First-principles data

Crystal, Symmetry, System, Theory, Remark, Result
otavite (cadmium carbonate), R-3c, "B incorporated on the C sublattice, 16.7% B substitution", PBEsol, "doubtful: the moment doesn't fit the electron count, so bands are partly filled on this k-mesh", total spin moment per cell 0.883 Bohr magnetons; highest spin moment of any atom 0.139 Bohr magnetons
TlScS2, P6_3/mmc, "Sn incorporated on the Sc sublattice, biaxial ε∥ = +1% on (0001), doping level 1/8", LDA, "doubtful: the moment doesn't fit the electron count, so bands are partly filled on this k-mesh", total spin moment per cell 0.593 Bohr magnetons; highest spin moment of any atom 0.138 Bohr magnetons
ordered In0.5Ga0.5N, I-42d, "neutral Ga monovacancy, 32-atom supercell", PBEsol, -, total spin moment per cell 2.998 Bohr magnetons; highest spin moment of any atom 0.437 Bohr magnetons
GaTeCl, -, "Si substituting for Ga in a sheet, 1 in 12", r2SCAN, -, total spin moment per cell 1 Bohr magnetons; highest spin moment of any atom 0.133 Bohr magnetons
ordered Sn0.25Si0.75C, Amm2, "B incorporated on the C sublattice (next to 2 Si and 2 Sn), 1-in-16 replacement", PBEsol, doubtful, total spin moment per cell 0.219 Bohr magnetons; highest spin moment of any atom 0.039 Bohr magnetons
Al2SeS, -, "neutral Al vacancy (next to 1 Al and 3 Se) in a sheet, 36-atom cell", PBE, -, total spin moment per cell 0.994 Bohr magnetons; highest spin moment of any atom 0.100 Bohr magnetons
TiMoCo6, P-6m2, "neutral Ti-on-Co antisite (site 2 of 2), 24-atom supercell", PBE, doubtful, total spin moment per cell 2.348 Bohr magnetons
Cd5S3Se2, R3m, "Sb substituting for Se (site 1 of 2), 12.5% Sb", r2SCAN, "doubtful: the moment doesn't fit the electron count, so bands are partly filled on this k-mesh", total spin moment per cell 0.778 Bohr magnetons; highest spin moment of any atom 0.195 Bohr magnetons
3C-silicon carbide, -, "neutral Li at an interstitial site, 54-atom supercell", PBEsol, doubtful, total spin moment per cell 0.000 Bohr magnetons; highest spin moment of any atom 0.000 Bohr magnetons
α-PbO2-type germania, -, "Ag incorporated on the Ge sublattice, 12.5% Ag substitution", r2SCAN+rVV10, -, total spin moment per cell 1 Bohr magnetons; highest spin moment of any atom 0.364 Bohr magnetons
InAs (indium arsenide), P3m1, "neutral As-on-In antisite, 36-atom supercell", HSE06, -, total spin moment per cell 0.000 Bohr magnetons; highest spin moment of any atom 0.000 Bohr magnetons
LiRuF6, R-3, "Co incorporated on the Ru sublattice, 1-in-4 replacement", PBE+U, -, total spin moment per cell 13 Bohr magnetons; highest spin moment of any atom 3.156 Bohr magnetons
vacancy-ordered double perovskite cesium zirconium iodide, -, "Sb incorporated on the Zr sublattice, 1-in-4 replacement", r2SCAN, -, total spin moment per cell 1.003 Bohr magnetons; highest spin moment of any atom 0.125 Bohr magnetons
GaBP2, P3m1, "Si incorporated on the Ga sublattice, 1-in-9 replacement", PW91, doubtful, total spin moment per cell 0.114 Bohr magnetons; highest spin moment of any atom 0.002 Bohr magnetons
ordered Zr0.5Ti0.5O2, I-4m2, "Ta incorporated on the Ti sublattice, biaxial ε∥ = -1% on (001), doping level 1/5", r2SCAN, doubtful, total spin moment per cell 0.125 Bohr magnetons; highest spin moment of any atom 0.023 Bohr magnetons
ordered AlP0.2As0.8, Cm, "neutral As monovacancy (site 1 of 4), 30-atom supercell", PBE, doubtful, total spin moment per cell 0.333 Bohr magnetons; highest spin moment of any atom 0.025 Bohr magnetons
half-Heusler ZrCoSb, F-43m, "Pb incorporated on the Sb sublattice, 1-in-8 replacement", r2SCAN+rVV10, "doubtful: the moment doesn't fit the electron count, so bands are partly filled on this k-mesh", total spin moment per cell 0.748 Bohr magnetons; highest spin moment of any atom 0.092 Bohr magnetons
HfSiO4 (hafnium silicate), F-43m, "Ag incorporated on the Si sublattice, 1-in-4 replacement", PBEsol, -, total spin moment per cell 1 Bohr magnetons; highest spin moment of any atom 0.176 Bohr magnetons
GeSiO4, C2, "N substituting for O (site 2 of 5), 12.5% N", PBE+D3(BJ), -, total spin moment per cell 1 Bohr magnetons; highest spin moment of any atom 0.529 Bohr magnetons
ordered Cd0.75Zn0.25Se0.5Te0.5, P3m1, "Ga incorporated on the Zn sublattice, 1-in-4 replacement", revPBE, "doubtful: the moment doesn't fit the electron count, so bands are partly filled on this k-mesh", total spin moment per cell 0.561 Bohr magnetons; highest spin moment of any atom 0.118 Bohr magnetons
SiO2, P1, "N substituting for O (site 1 of 8), 1 in 16", LDA, -, total spin moment per cell 1 Bohr magnetons; highest spin moment of any atom 0.868 Bohr magnetons
α-gallium nitride, -, "neutral N self-interstitial, 36-atom supercell", r2SCAN, -, total spin moment per cell 1 Bohr magnetons; highest spin moment of any atom 0.438 Bohr magnetons
zinc blende Si0.5Ge0.5, -, "neutral Si monovacancy, 54-atom supercell", PBEsol0, doubtful, total spin moment per cell 2 Bohr magnetons
CsGdCdTe3, Cmcm, "Bi incorporated on the Te sublattice (3-fold site), 1-in-18 replacement", PBEsol+U, doubtful, total spin moment per cell 42.51 Bohr magnetons; highest spin moment of any atom 6.903 Bohr magnetons